{"formula": "zinc and hafnium co-doped AlN, hexagonal BN-like polymorph with planarity enforced, 16.7% and 16.7% of cation sites respectively", "case": "epitaxial constraint: wurtzite-phase (0001), biaxial strain 0%, single quasirandom configuration, Al32Zn8Hf8N48", "xc": "HSE06 on r²SCAN+rVV10 geometries", "remark": "not checked against measurements", "valence band maximum relative to that of the wurtzite film, aligned at the anions [eV]": 0.60, "conduction-band edge referenced to that of the wurtzite film, with anion-site alignment [eV]": -0.43}
{"formula": "bare Si0.5Ge0.5(100), with buckled dimers (p(2×2))", "case": "C atom (bonded to H and 2 C; C-C 1.37 to 1.43 Å) of intact adsorbed Ru(EtCp)2, coverage 0.82 per nm²", "xc": "r²SCAN+rVV10", "remark": "one random arrangement of the alloy; partly dissociated, with a bond stretched by over 18%", "C–H bond length [Å]": 1.08, "vertical offset Δz from the highest non-H atom of the pre-adsorption surface [Å]": 3.0}
{"formula": "MgZnO2 (Pmc21) with Ga on 6.25% of the Zn sites (1.3×10²¹ cm⁻³)", "case": "ordered alloy, periodic array of neutral dopants, at the undoped r2SCAN lattice, no spin-orbit coupling", "xc": "TASK on r²SCAN geometries", "remark": "not checked against measurements", "electron–dopant coupling strength (RMS matrix element × cell volume, Δk = 0.74 Å⁻¹, 1.26 eV from the CB edge) [eV Å³]": 58}
{"formula": "reaction Al(C2H5)3* → Al(C2H5)2* + C2H5* on Al/Ni-terminated NiAl(110) precovered with 3.0 Me-amd per nm²", "case": "1.64 nm² cell, Me-amd: N,N'-dimethylacetamidinate", "xc": "RPBE//rev-vdW-DF2", "remark": "the barrier may be too high, as the path starts above the reactants' lowest state; the reactant is unbound in this method, so this means little", "forward activation barrier from the adsorbed reactant [eV]": 4.67}
{"formula": "reaction 1/2 [Cu(iPr-amd)]2(g) + 3 Al(C2H5)3(g) → CuAl2(s) + Al(iPr-amd)(C2H5)2(g) + 7/2 C2H4(g) + 7/2 C2H6(g)", "case": "iPr-amd: N,N'-diisopropylacetamidinate", "xc": "ωB97M(2) with measured sublimation enthalpies and rev-vdW-DF2's formation energy of the solid", "remark": "the same calculation in ωB97M-V missed its lab check", "ΔHr at 298 K [eV]": -1.67}
{"formula": "aqueous reaction in which a water molecule cleaves the B-O bond of B(OH)2-OSi(OH)3 (model cluster for borosilicate glass)", "case": "no additional explicit waters, 1 M etchant, direct pathway without adduct formation", "xc": "ωB97M-V/SMD//B3LYP-D4", "remark": "this method missed its lab check", "Gibbs free energy of association of the separated reactants into the reactant complex at 25 °C [kJ mol⁻¹]": 9.3, "transition-state Gibbs energy measured from the separated reactants, for formation of one B-O bond, breaking of another and transfer of H, 25 °C [kJ mol⁻¹]": 140.3, "G_rel of the product complex (25 °C, reference: infinitely separated reactants) [kJ mol⁻¹]": 8.1}
{"formula": "Ge(100)-(2×1) with two H atoms per dimer, one at each end", "case": "F atom (bonded to Ge of the surface; F-surface Ge 1.80 Å) of reacted XeF2 (split into Xe (with no bond to the surface) and 2 × F (on Ge)), areal coverage of 0.78 per square nanometer", "xc": "r²SCAN ΔSCF on r²SCAN+rVV10 geometries", "remark": "its lab check passed, but had no case like this; other products may be lower", "F 1s core-level binding energy (CLBE, from the surface's pre-adsorption vacuum level, aligned to one measured peak) [eV]": 688.60}
{"formula": "gallium monophosphide", "case": "Re_{Ga}, net magnetization 0 μB (q = 0), 1 μB (q = -1)", "xc": "DFT-r2SCAN", "remark": "such barriers missed their lab check, and real ones can be far lower", "Marcus activation energy for electron capture by the defect in charge state 0 [eV]": 0.05}